Relaxed structures from a DFT study of one impact of a neutral 75 eV Ar atom on fluorinated monoclinic HfO2(-111), with 18.3 F per nm²; incident along the normal, aimed at a point 0.1 Å from the highest atom, on a line that passes 0.08 Å from F 1.8 Å above the top and 0.69 Å from Hf at the top

They can include metastable forms, forms that only their symmetry keeps from distorting, and reference structures, such as a clean host or a free molecule. Many lattices were held, and may come from another functional. Learned potentials proposed many of the starting structures, and made any amorphous part.

A slab after an impact (47 F, 36 Hf and 48 O atoms, net moment 1 μB), relaxed in r2SCAN with the first 45 atoms held:
131
Lattice="11.8704 0 0 -4.9449 11.0328 0 0 0 24.8" pbc="T T F"
F 9.338 1.95 2.002
F 3.736 5.632 2
F -1.868 9.308 2
F 6.496 1.331 2.55
F 0.893 5.012 2.549
F 7.156 8.689 2.55
F 2.478 2.905 2.79
F 8.741 6.584 2.793
F 3.136 10.257 2.793
F -0.059 2.375 2.91
F 6.208 6.051 2.912
F 0.603 9.726 2.913
F 7.902 3.656 3.112
F 2.297 7.333 3.113
F -3.308 11.009 3.113
F 10.588 0.273 3.436
F 4.982 3.952 3.436
F -0.624 7.63 3.437
O 4.238 0.622 3.831
Hf 9.644 2.478 3.787
O -1.368 4.301 3.831
Hf 4.039 6.155 3.787
O 4.898 7.978 3.832
Hf -1.566 9.832 3.787
Hf 6.326 0.195 4.047
Hf 0.721 3.875 4.045
Hf 6.986 7.552 4.046
Hf 3.796 2.488 4.232
Hf -1.809 6.166 4.234
Hf 4.457 9.844 4.234
F 8.348 0.873 4.5
F 2.743 4.551 4.499
F -2.862 8.229 4.502
Hf 0.484 0.349 4.714
Hf 6.749 4.027 4.713
Hf 1.144 7.705 4.713
F 1.806 2.053 4.871
O 5.873 2.157 4.941
F 8.072 5.729 4.874
O 0.267 5.835 4.941
F 2.467 9.407 4.875
O 6.533 9.512 4.942
O -0.677 2.062 5.205
O 5.588 5.74 5.205
O -0.017 9.419 5.206
O 2.912 6.912 5.433
O 8.51 3.244 5.456
O -2.699 10.592 5.466
O 3.827 2.883 6.159
O -1.796 6.588 6.185
O 4.446 10.251 6.212
O 0.924 3.806 6.413
O 7.279 7.603 6.496
O 6.621 0.216 6.654
O 0.205 0.248 6.808
O 6.505 3.939 6.81
O 0.866 7.643 6.795
Hf -0.08 5.623 7.076
Hf 6.11 9.364 7.14
Hf 5.459 2.063 7.245
Hf -0.313 2.3 7.256
O -1.401 4.098 7.287
Hf 6.01 5.993 7.273
Hf 0.392 9.667 7.343
O 4.208 0.417 7.421
O 4.907 7.762 7.37
O 9.602 1.703 7.512
Hf 8.516 3.502 7.527
Hf 2.898 7.164 7.465
O -1.591 9.03 7.531
Hf -2.661 10.802 7.477
O 4.047 5.412 7.605
Hf 2.728 3.725 7.703
Hf -2.842 7.442 7.726
Hf 8.362 0.139 7.847
O 1.77 1.779 7.992
O 7.995 5.608 7.997
O 1.672 5.569 8.075
O 2.473 9.164 8.053
O -3.975 9.298 8.372
O 7.269 2.012 8.535
O 4.496 3.042 8.637
O -1.068 6.535 8.72
O 5.126 10.244 8.744
O -0.247 2.578 9.356
O 5.844 5.682 9.377
O 0.358 9.613 9.396
O 9.005 3.958 9.545
O 3.179 7.151 9.618
O 2.361 3.647 9.836
Hf 3.795 5.202 9.817
O -2.356 10.947 9.808
O -3.227 7.294 9.894
O 2.949 10.883 9.947
Hf 1.615 1.873 10.061
Hf 2.179 8.887 10.112
Hf 7.629 5.482 10.217
F 0.113 0.194 10.286
F 5.441 0.999 10.251
Hf -3.584 9.313 10.496
F 0.87 7.348 10.622
F 0.009 4.889 10.695
Hf -1.088 6.853 10.67
Hf -1.461 3.311 10.753
F 6.336 8.893 10.803
Hf 4.978 10.612 10.822
O 9.416 1.617 10.878
Hf 7.265 1.659 10.91
O -1.599 8.729 11.105
Hf -0.676 10.525 11.081
F 4.947 4.229 11.258
F 7.453 3.644 11.387
F -2.34 5.417 11.443
F 3.793 9.051 11.436
F 3.163 1.737 11.558
F 1.129 9.672 11.749
F 0.618 2.593 11.758
F 7.04 6.324 11.832
O 2.698 4.868 12.137
F -3.462 10.16 12.212
F 7.655 0.624 12.445
F 5.625 2.186 12.399
F -0.177 6.331 12.587
F 5.661 10.828 12.58
Hf 3.944 3.358 12.799
F -1.104 3.758 12.782
Hf 0.885 4.558 12.892
F -0.797 10.86 12.949
F 2.164 2.994 13.737
F 4.733 4.042 14.35
F 0.9 5.096 14.684

A slab after an impact (46 F, 36 Hf and 48 O atoms), relaxed in PBEsol with the first 45 atoms held:
130
Lattice="11.8704 0 0 -4.9449 11.0328 0 0 0 24.8" pbc="T T F"
F 9.338 1.95 2.002
F 3.736 5.632 2
F -1.868 9.308 2
F 6.496 1.331 2.55
F 0.893 5.012 2.549
F 7.156 8.689 2.55
F 2.478 2.905 2.79
F 8.741 6.584 2.793
F 3.136 10.257 2.793
F -0.059 2.375 2.91
F 6.208 6.051 2.912
F 0.603 9.726 2.913
F 7.902 3.656 3.112
F 2.297 7.333 3.113
F -3.308 11.009 3.113
F 10.588 0.273 3.436
F 4.982 3.952 3.436
F -0.624 7.63 3.437
O 4.238 0.622 3.831
Hf 9.644 2.478 3.787
O -1.368 4.301 3.831
Hf 4.039 6.155 3.787
O 4.898 7.978 3.832
Hf -1.566 9.832 3.787
Hf 6.326 0.195 4.047
Hf 0.721 3.875 4.045
Hf 6.986 7.552 4.046
Hf 3.796 2.488 4.232
Hf -1.809 6.166 4.234
Hf 4.457 9.844 4.234
F 8.348 0.873 4.5
F 2.743 4.551 4.499
F -2.862 8.229 4.502
Hf 0.484 0.349 4.714
Hf 6.749 4.027 4.713
Hf 1.144 7.705 4.713
F 1.806 2.053 4.871
O 5.873 2.157 4.941
F 8.072 5.729 4.874
O 0.267 5.835 4.941
F 2.467 9.407 4.875
O 6.533 9.512 4.942
O -0.677 2.062 5.205
O 5.588 5.74 5.205
O -0.017 9.419 5.206
O 2.864 6.912 5.421
O 8.515 3.269 5.491
O -2.674 10.596 5.47
O 3.786 2.816 6.179
O -1.81 6.517 6.212
O 4.511 10.314 6.157
O 0.897 3.805 6.414
O 7.296 7.593 6.381
O 6.558 0.242 6.504
O 0.219 0.213 6.774
O 6.45 3.952 6.807
O 0.859 7.629 6.83
Hf -0.076 5.598 7.104
Hf 6.173 9.287 7.087
Hf 5.436 2.071 7.228
O 4.801 7.789 7.151
Hf -0.346 2.223 7.293
Hf 5.921 6.023 7.262
Hf 0.403 9.668 7.325
O 3.922 5.371 7.383
O 4.24 0.402 7.533
O 9.569 1.74 7.502
Hf 2.866 7.212 7.47
O -1.552 9.004 7.539
Hf -2.645 10.78 7.474
Hf 8.324 0.177 7.636
Hf 8.48 3.548 7.572
O -1.36 4.056 7.561
Hf 2.661 3.656 7.672
Hf -2.913 7.432 7.736
O 7.997 5.57 7.94
O 1.805 1.746 8.029
O 2.531 9.298 7.971
O 1.681 5.533 8.258
O 7.198 2.001 8.406
O -3.893 9.337 8.355
O 5.104 10.196 8.594
O 4.429 3.033 8.728
O -1.042 6.602 8.653
F 6.666 7.386 8.809
O -0.356 1.372 9.264
O 5.518 5.416 9.303
O 0.594 9.719 9.418
Hf 3.515 5.378 9.587
O 3.085 7.42 9.737
O 8.188 0.195 9.788
O 8.449 3.882 9.753
O 2.366 3.526 9.898
O -2.357 10.871 9.931
O -3.134 7.163 9.982
Hf 1.439 1.715 10.114
Hf 7.326 5.557 10.087
Hf 2.51 9.252 10.118
F -0.687 4.596 10.413
Hf 5.4 11.002 10.356
F 5.163 1.276 10.555
Hf 7.768 2.091 10.647
Hf -1.142 6.66 10.582
F 6.377 9.129 10.618
Hf -3.445 9.161 10.604
F 6.214 3.575 10.947
O -1.406 8.627 10.989
Hf -0.516 10.424 11.023
O 9.731 1.774 11.173
Hf 4.179 3.132 11.192
F 0.781 6.813 11.247
F 0.446 0.108 11.273
F 4.113 9.646 11.41
F 0.346 2.62 11.625
F 2.835 1.658 11.693
O 3.387 5.052 11.716
F 1.316 9.59 11.741
F 6.866 6.17 11.825
F -2.181 5.607 12.013
Hf -1.477 3.527 12.101
F 7.075 1.178 12.177
F 8.384 3.466 12.297
F -3.599 8.939 12.47
F 0.185 4.912 12.863
Hf 2.024 5.787 12.903
F -0.818 10.661 12.873
F 4.639 3.079 13.027
F 2.472 7.594 13.205
F -1.268 2.93 13.859
F 2.428 5.047 14.57

A slab after an impact (48 F, 36 Hf and 48 O atoms), relaxed in RPBE with the first 45 atoms held:
132
Lattice="11.8704 0 0 -4.9449 11.0328 0 0 0 24.8" pbc="T T F"
F 9.338 1.95 2.002
F 3.736 5.632 2
F -1.868 9.308 2
F 6.496 1.331 2.55
F 0.893 5.012 2.549
F 7.156 8.689 2.55
F 2.478 2.905 2.79
F 8.741 6.584 2.793
F 3.136 10.257 2.793
F -0.059 2.375 2.91
F 6.208 6.051 2.912
F 0.603 9.726 2.913
F 7.902 3.656 3.112
F 2.297 7.333 3.113
F -3.308 11.009 3.113
F 10.588 0.273 3.436
F 4.982 3.952 3.436
F -0.624 7.63 3.437
O 4.238 0.622 3.831
Hf 9.644 2.478 3.787
O -1.368 4.301 3.831
Hf 4.039 6.155 3.787
O 4.898 7.978 3.832
Hf -1.566 9.832 3.787
Hf 6.326 0.195 4.047
Hf 0.721 3.875 4.045
Hf 6.986 7.552 4.046
Hf 3.796 2.488 4.232
Hf -1.809 6.166 4.234
Hf 4.457 9.844 4.234
F 8.348 0.873 4.5
F 2.743 4.551 4.499
F -2.862 8.229 4.502
Hf 0.484 0.349 4.714
Hf 6.749 4.027 4.713
Hf 1.144 7.705 4.713
F 1.806 2.053 4.871
O 5.873 2.157 4.941
F 8.072 5.729 4.874
O 0.267 5.835 4.941
F 2.467 9.407 4.875
O 6.533 9.512 4.942
O -0.677 2.062 5.205
O 5.588 5.74 5.205
O -0.017 9.419 5.206
O 8.492 3.243 5.509
O 2.876 6.88 5.501
O -2.706 10.605 5.534
O 4.465 10.32 6.189
O 3.772 2.899 6.258
O -1.864 6.554 6.267
O 6.563 0.116 6.511
O 0.95 3.837 6.461
O 7.252 7.543 6.499
O 0.224 0.286 6.859
O 6.417 3.927 6.858
O 0.883 7.675 6.89
Hf 6.176 9.306 7.097
Hf 5.52 1.959 7.163
Hf -0.171 5.658 7.164
Hf 5.951 5.989 7.235
O 4.797 7.797 7.243
Hf -0.322 2.322 7.266
Hf 0.337 9.654 7.424
O 4.185 0.426 7.528
O -1.385 4.084 7.53
O 9.674 1.668 7.636
Hf 2.873 7.15 7.623
Hf 8.391 0.11 7.745
O 4.071 5.387 7.736
O -1.631 9.037 7.653
Hf -2.731 10.783 7.657
Hf 8.458 3.494 7.836
Hf 2.759 3.818 7.859
Hf -2.972 7.415 8.019
O 1.601 5.524 8.216
O 7.236 1.792 8.302
O 1.607 2.002 8.304
O 7.71 5.594 8.279
O -4.039 9.265 8.356
O 2.433 9.299 8.356
O 5.157 10.179 8.738
O -1.175 6.621 8.839
O 4.566 2.872 8.861
F 6.007 7.506 9.512
O 0.309 9.745 9.6
O 8.972 3.504 9.715
O 3.004 7.151 9.762
O 2.524 0.102 9.906
O -0.345 2.119 10.208
O 2.57 3.781 10.178
O 8.536 7.21 10.212
Hf 1.573 1.911 10.407
Hf 2.076 8.833 10.491
Hf 5.576 9.393 10.537
O 4.96 5.336 10.631
F 5.627 1.195 10.849
Hf 4.838 3.194 10.839
F -0.546 4.858 10.782
Hf -1.469 6.705 10.86
F 0.645 7.242 10.893
O 3.749 9.74 11.038
Hf -0.803 10.579 11.044
F 6.779 3.765 11.064
Hf 6.956 6.022 11.069
Hf 3.008 5.679 11.227
Hf 10.079 3.067 11.294
F 6.801 10.639 11.395
F 3.448 1.675 11.638
O -1.486 8.732 11.61
F 8.959 5.268 11.677
F 6.233 7.892 11.863
F 1.045 9.77 12.068
O 8.966 1.706 12.228
F 2.945 7.386 12.293
F 1.208 2.377 12.524
O 3.852 4.104 12.567
F 1.498 5.114 12.564
F 6.773 5.738 12.952
F -1.147 3.673 13.068
F -1.199 6.732 13.134
F -1.206 10.656 13.209
F 6.162 1.976 13.558
Hf -1.373 8.661 13.74
Hf 2.384 3.558 13.809
Hf 8.002 1.419 13.888
F 3.18 10.603 14.377
F -3.076 8.667 14.582
F 2.987 2.017 14.77
F 0.057 8.666 14.998
F 8.712 2.466 15.324
F 2.121 4.739 15.282
